DFT results

LDA (VWN) predicts that Mn3Al2Si (Cmmm, no. 65) has a net magnetic moment of 1.0 μB per atom.
r2SCAN gives manganese(II) sulfate (MnSO4) (Cmcm, no. 63) (applied [010]–[100] shear of +1.5%) a net magnetic moment of 0.8 μB per atom.
HSE12s gives MnFe8Co3Pd4 (P4mm, no. 99) (remark: doubtful: it relaxed to a cell whose proportions differ from the given one's by over 8%) a net magnetic moment of 2.4 μB per atom.
mBJ gives MgMnMo2O8 (P2) (+0.5% biaxial strain in the (010) plane) a net magnetic moment of 0.4 μB per atom.
PBEsol+SOC gives EuCu2Si2 (I4/mmm, no. 139) (at 16 gigapascals) a net magnetic moment of 1.3 μB per atom.
PBEsol gives Fe2PtPd3Ir2 (Pmmm, no. 47) (lattice fixed to that of Fe2PtPd3Ni2) a net magnetic moment of 0.9 μB per atom.
PBEsol predicts that Ba2RuPbS6 (P4/mmm, no. 123) has a net magnetic moment of 0.3 μB per atom.
LDA predicts that CaCrO2 (P4/mmm, no. 123) (remark: not the ground state) has a net magnetic moment of 0.4 μB per atom.
HSE03 gives FeCoPd4Ni10 (C2/m) (-0.5% uniaxial strain along [010]) a net magnetic moment of 0.9 μB per atom.
r2SCAN gives BaCrS2 (P4/nmm, no. 129) (biaxially strained by -1.5% in the (001) plane) a net magnetic moment of 1.0 μB per atom.
OFR2 predicts that VFe2Ge (I4/mmm, no. 139) has a net magnetic moment of 0.2 μB per atom.
r2SCAN+rVV10 predicts that CrSeS (P3m1) (on the lattice of VSeS) has a net magnetic moment of 0.8 μB per atom.
PBEsol predicts that MnB4 (Immm) has a net magnetic moment of 0.1 μB per atom.
r2SCAN predicts that FePtPd14 (Amm2) has a net magnetic moment of 0.6 μB per atom.
MS-PBEl gives FeRu4In5 (P4/mmm) (at 10 GPa) a net magnetic moment of 0.3 μB per atom.
PBEsol gives UGeS (I4/mmm, no. 139) a net magnetic moment of 0.6 μB per atom.